Computed values

hydroxylated m-ZrO₂(1̄11) with 4.5 × 10¹⁴ bridging OH/cm², reaction O-H* + Ru(tmm)(CO)3 → O-Ru(CO)3(tmm·H)* (Ru(tmm)(CO)3 = tricarbonyl(trimethylenemethane)ruthenium) at a full inhibitor layer of 3-hexyne (bound by hexyne + H* → C6H11*; 3.0 per nm²), less one molecule per cell,, 1.33 nm² supercell, gas pressure 10 Pa; transition-state theory on rev-vdW-DF2//r2SCAN+rVV10 (remark: not checked against measurements; the reference layer relaxed to a lower form; with estimated vibrations); Arrhenius parameter E_a for the rate constant from the adsorbed state at 250 °C: 1.37 eV; log10 of the surface reaction rate constant relative to the adsorbed state, k in s⁻¹, T = 250 °C: -0.1; log10 of the rate constant of the reverse reaction in s⁻¹ at 250 °C: 2.4; log10(forward TOF / s⁻¹) at 250 °C, without the back reaction: -11.1
deposition of solid Mo from gaseous Mo(PF₃)₆ and CH₃OH by Mo(PF₃)₆ + 9 CH₃OH → Mo + 9 CO + 6 PH₃ + 18 HF, with all other species gaseous; rev-vdW-DF2 (remark: this method missed its lab check, putting depositions too far uphill); electronic reaction energy ΔE_r: 25.66 eV; free energy change of the reaction at 200 °C, 1 bar of each gas: 6.67 eV; free energy change of the reaction at 300 °C, 1 bar of each gas: 3.32 eV; free energy change of the reaction at 400 °C, 1 bar of each gas: -0.05 eV
the gas-phase dissociation RuS3⁺ (rearranged) → RuS2 + S⁺; ωB97M-V//ωB97X-D3(BJ) (remark: not checked against measurements; unsure, as CCSD(T) disagrees; the double hybrid and the other functionals disagree; spin-contaminated; a ground state's spin is unsure); ΔE_diss(0 K): 6.08 eV
the reaction AlBr3* → AlBr2* + Br* on Al-terminated Al3Ti(110); rev-vdW-DF2 (remark: this method missed its lab check); intrinsic activation energy of the surface step, from the adsorbed reactant: 0.09 eV; saddle-point energy with respect to the gaseous reactant: -2.10 eV
InGaZnO₄ in the amorphous phase, O atom (bonded to 1 Ga and 2 Zn; 3.77 Å from the defect) at an O vacancy (charge +2; the missing O was bonded to 2 In and 1 Zn; nearest metals In at 1.9 Å, In at 2.3 Å, Zn at 2.4 Å, Ga at 3.4 Å and Ga at 3.5 Å); LAK on r2SCAN geometries (remark: such values missed their lab check; a learned potential made the glass; includes a lasting rearrangement of the glass); nuclear quadrupole coupling constant C_Q of ¹⁷O: 4.34 MHz
gas-phase DEA reaction H₂CS + e⁻ → HCS + H⁻; B2GP-PLYP-D3(BJ)//ωB97X-D3(BJ) (remark: not checked against measurements); thermodynamic threshold energy at 0 K: 3.30 eV
vacant O site in amorphous In–Ga oxide (In:Ga = 1:1), S4 (180-atom structural model); r²SCAN (remark: a learned potential made the glass; not checked against measurements; corrected for the glass's own relaxation); percolation barrier for migration, referenced to the deepest site, charge +2: 1.51 eV
[Hf(SO₄)(OH)₂(H₂O)₃]⁰(aq), distorted octahedral, singlet, ligand bound by 1 sulfuryl O; ligand, in any protonation state: sulfate; B3LYP-D4/C-PCM with no outer waters; bond length from Hf to the ligand's sulfuryl O: 2.120 Å; shortest bond distance r(Hf–OH): 1.969 Å; longest Hf–OH bond: 1.974 Å; length of the shortest Hf–OH₂ bond: 2.206 Å; greatest hafnium–oxygen bond length to an aqua ligand: 2.282 Å
gas-phase dissociation Ge(iPr)Cl3⁻ → GeCl3 + iPr⁻; ωB97M-V//ωB97X-D3(BJ) (remark: not checked against measurements); ΔE_diss(0 K): 4.69 eV
P63mc phase of GaN incorporating 2.7×10²¹ Ge atoms per cm³ in place of 6.25% of its N atoms, periodically repeated neutral dopants, lattice constants fixed at the undoped r2SCAN values, no SOC; r²SCAN (remark: not checked against measurements; the valence band edge is ill-defined); calculated mean energy of the lowest majority-spin impurity band in the gap (above the valence band edge): 0.12 eV; calculated bottom of the lowest majority-spin impurity band in the gap (above the valence band edge): -0.53 eV; calculated top of the lowest majority-spin impurity band in the gap (above the valence band edge): 0.66 eV; occupation of the lowest in-gap majority-spin impurity band: 100 %; share on Ge of the lowest majority-spin impurity band in the gap: 28 %; share on Ge's neighbors of the lowest majority-spin impurity band in the gap: 30 %
Si-O cleavage by HF₂⁻(aq) in a borosilicate glass model (cluster: Si(OH)₃-OB(OH)₃⁻), 3 additional explicit water molecules, 1 M etchant, associative pathway, not the lowest path found; ωB97M-V/C-PCM//B3LYP-D4 (remark: this method missed its lab check; continuum solvation is poor at so high a charge); Gibbs free energy barrier at 25 °C (largest rise from the reactants or any preceding minimum): 59.4 kJ mol⁻¹
gas-phase reaction Fe(CO)4 → Fe(CO)3 + CO; PBE0-D3(BJ) (remark: this method missed its lab check; a ground state's spin is unsure); bond strength as the dissociation enthalpy at T = 298 K: 141.5 kJ mol⁻¹; ΔS of reaction at T = 298 K and p = 1 bar: 157 J/(mol K)
reaction Al(CH3)3* → Al(CH3)2* + CH3* on Al/Ni-terminated NiAl(110) precovered with 8.5 CO per nm², surface cell area 0.94 nm²; harmonic transition-state theory on RPBE//rev-vdW-DF2 (remark: the barrier may be far too high, as the top wasn't joined to the reactant; any barrier to entering the layer is left out; no saddle, as the path falls straight to the products); log10 of the reactive sticking coefficient at 300 °C, neglecting site blocking by the layer: -20.5
a-SiO₂ with a surface OH coverage of 4.1 per nm², reaction O-H* + Mo(PhEt)2 → O-Mo(PhEt)(PhEt·H)* (Mo(PhEt)2 = bis(ethylbenzene)molybdenum) at a full inhibitor layer of bis(dimethylamino)dimethylsilane (bound by SiMe2(NMe2)2 + H* → SiC4H12N* + C2H7N; 2.1 per nm²), 1.45 nm² supercell; HSE06-D3(BJ)//r2SCAN+rVV10 (remark: not checked against measurements; one patch of a glass that a learned potential made; the slab has a lower form); transition-state energy relative to the separated reactants: 1.86 eV; barrier height measured from the adsorbed state: 2.63 eV; transition-state destabilization by the inhibitor (positive if raised), inhibited minus uninhibited surface at their respective best sites: 1.96 eV; ΔE, separated reactants → adsorbed products: 0.90 eV
sapphire (aluminum(III) oxide), As substituting for O, charge +1, atom: O with 3 Al at 1.87 to 2.16 Å and 1 As at 1.98 Å, 2.0 Å from the defect; HSE06 ΔSCF on r2SCAN geometries (remark: such values missed their lab check); E_B(O 1s) − E_B(O 1s, perfect crystal): 0.68 eV
CF₂C(O)O* dissociation to CFC(O)O* + F* at the (111) surface of copper; r2SCAN+rVV10//rev-vdW-DF2 (remark: not checked against measurements); reaction energy E_rxn, non-interacting separate adsorbates: -0.02 eV
gaseous Mo2O2Cl8 in the saturated vapor over solid Mo2O2Cl8, molecular solid, P1̄, 1 f.u. per primitive cell; PBE0-D4//rev-vdW-DF2 (remark: the same calculation in rev-vdW-DF2 missed its lab check on differences between like compounds; melting and decomposition are ignored); mole fraction at the temperature giving a vapor pressure of 1 Torr: 1.2e-06
MoF6 adsorbed on β-Si3N4(0001) with 6.0 OH and 6.0 NH per nm², coverage 0.67 per nm², intact; r2SCAN+rVV10 (remark: the surface is metastable, as it has a lower form; a bond of the surface opens); adsorbate charge state from Bader charge analysis (net charge, electron gain negative): -0.42 e; change in vacuum level on adsorption: 0.46 eV
zinc blende aluminum monophosphide [F4̄3m], Ti substituting for Al; r2SCAN with HSE06 band edges (remark: a charge may not be stable; this method missed its lab check); lowest stable defect charge state: -1 e
wurtzite-type AlN with yttrium substituted on 4.17% of the cation sites, zero stress, single Al₄₆Y₂N₄₈ SQS, lowest-energy unconstrained switching path found, 48 f.u. reversed; GGA-PBEsol (remark: not checked against measurements); ferroelectric switching barrier: 82.0 meV per formula unit
gas-phase reaction WF5(OSiMe3) → WF5 + OSiMe3; a collision-limit estimate on PBE0-D3(BJ) (remark: not checked against measurements); upper bound on log10(k∞/s⁻¹) at 200 °C: -29.1; upper bound on log10(k∞/s⁻¹) at 300 °C: -20.6; upper bound on log10(k∞/s⁻¹) at 400 °C: -14.6
reaction Co(Me-amd)* + H* → Co* + HMe-amd* on Co(0001), HMe-amd: N,N'-dimethylacetamidine, Me-amd: N,N'-dimethylacetamidinate; rev-vdW-DF2 (remark: the saddle is only one stage's, and another may be higher; DFT didn't follow the whole path); d(Co–N) at the transition state for the bond being cleaved: 1.97 Å; d_TS(N-H), forming bond: 1.55 Å; ν_imag of the transition state (magnitude, slab frozen): 1070 cm-1; net Bader charge on the adsorbate in the activated complex: -0.45 e; zero-point energy correction to the forward activation energy: -0.15 eV
gaseous RuF2Cl⁺, cation of: chlorodifluororuthenium; ωB97M-V//ωB97X-D3(BJ) (remark: a ground state's spin is unsure); multiplicity of the most stable spin state: 5
amorphous In-Ga-Zn-O (In:Ga:Zn = 1:3:2), Zn atom (bonded to 4 O at 1.92 to 2.11 Å), non-defective cell, melt-quench realization 2; r2SCAN with semicore states (remark: such values missed their lab check; a learned potential made the glass); ⁶⁷Zn NQCC (C_Q): 29.1 MHz
H-covered 4H-SiC(0001) with bilayer steps, apart from the reacting sites, reaction SiCl3CH3(g) → SiCl2CH3* + Cl* (dissociative adsorption; SiCl2CH3 goes to the C atom and Cl to the Si atom) at an atom of a step's edge and a top atom bonded to it (bare C and bare Si), 2.62 nm² surface cell; HSE06-D3(BJ)//r2SCAN+rVV10 (remark: r2SCAN+rVV10 missed its lab check on barriers); ΔE‡ (from the adsorbed state): 0.30 eV; transition-state energy relative to the separated reactants: -0.61 eV; reverse activation energy: 1.71 eV; E_a,overall (largest energy increase from any state to a later one): 0.30 eV
amorphous In-Ga-Zn-O (In:Ga:Zn = 2:1:2), O atom (bonded to 2 In and 1 Zn; 3.53 Å from the defect) at interstitial H (charge -1; as a hydroxyl; nearest metals Zn at 2.6 Å, In at 2.7 Å, In at 2.7 Å, In at 2.8 Å and Zn at 3.0 Å); r²SCAN (remark: not checked against measurements; a learned potential made the glass; metals trap two of the electrons, and in HSE06 such forms are almost never as stable as charge +1; includes a lasting rearrangement of the glass; without the cell's charged background, about 0.2 eV higher per unit of positive charge; with the core hole its sign may differ); initial-state O 1s core-level binding energy shift relative to the O average in the defect-free film: -0.63 eV; initial-state chemical shift of the O 1s XPS binding energy from the same atom's defect-free value: -0.30 eV
antipolar orthorhombic (Pbca) Hf₀.₅Zr₀.₅O₂ doped with 3.12 cat.% Si, fully relaxed, single Zr₁₆Hf₁₅SiO₆₄ SQS; HSE06 on r2SCAN+rVV10 geometries (remark: not checked against measurements); calculated bandgap (counting any defect levels): 5.37 eV
amorphous Ga-Zn mixed oxide with a molar Ga-to-Zn ratio of 1:2, Zn atom (bonded to 4 O; 2.97 Å from the defect) at an O vacancy (charge +2; the missing O was bonded to 4 Zn; nearest metals Zn at 2.2 Å, Zn at 2.6 Å, Zn at 3.0 Å, Ga at 3.1 Å and Zn at 3.2 Å); r²SCAN (remark: not checked against measurements; a learned potential made the glass; without the cell's charged background, about 0.2 eV higher per unit of positive charge; with the core hole its sign may differ); initial-state Zn 1s core-level binding energy shift relative to the Zn average in the defect-free film: 0.11 eV; initial-state chemical shift of the Zn 1s XPS binding energy from the same atom's defect-free value: 0.25 eV
disilicon dinitride oxide (Si₂N₂O) [Cmc2₁], C substituting for N adjacent to C substituting for N, charge +1, spin 1/2, about C1 symmetry, nucleus: C with 3 Si at 1.82 to 1.87 Å, part of the defect and with the most spin; DD-PBE0 on HSE06 geometries (remark: this charge is never the stable one); carbon-13 contact hyperfine coupling: 49.2 MHz; anisotropic ¹³C HFC A_aniso (A∥ = A_iso + 2A_aniso): 61.3 MHz; net unpaired spin inside the atomic Voronoi polyhedron: 0.659 electrons
CH adsorbed on Al-terminated θ-CuAl₂(001), surface cell area 1.46 nm²; optB88-vdW//rev-vdW-DF2 (remark: not checked against measurements; the surface itself rearranges); adlayer formation energy per adsorbate at 2.7/nm², with gaseous CH₄ and H₂ as reference states: 0.52 eV; adlayer formation energy per adsorbate at 5.5/nm², with gaseous CH₄ and H₂ as reference states: 0.49 eV; adlayer formation energy per adsorbate at 6.2/nm², with gaseous CH₄ and H₂ as reference states: 0.60 eV; adlayer formation energy per adsorbate at 6.8/nm², with gaseous CH₄ and H₂ as reference states: 0.67 eV; adlayer formation energy per adsorbate at 8.2/nm², with gaseous CH₄ and H₂ as reference states: 0.80 eV; adlayer formation energy per adsorbate at 8.9/nm², with gaseous CH₄ and H₂ as reference states: 0.87 eV
neutral K atom interacting with a neutral Ga atom in vacuum, in the lowest electronic state located; scalar-relativistic r2SCAN; energy of the second-lowest electron configuration found relative to the lowest at r = 2.4 Å: 0.38 eV; energy of the second-lowest electron configuration found relative to the lowest at r = 2.6 Å: 0.08 eV; energy of the second-lowest electron configuration found relative to the lowest at r = 2.8 Å: 0.16 eV
GaN(0001) with a mixed termination of 75% Ga–OH and 25% Ga–H₂O, after Br replaces 5.7 × 10¹⁴ OH per cm², removal of one surface atom as GaBr3(g), 1.05 nm² surface cell; RPBE//r2SCAN+rVV10 (remark: not checked against measurements; a rebuilt layer, which a real surface needn't reach; an upper bound; the polar slab has an unscreened field; the starting surface has a lower form); lowest-energy removal cost among the sites examined, any ligands taken off the surface: 1.61 eV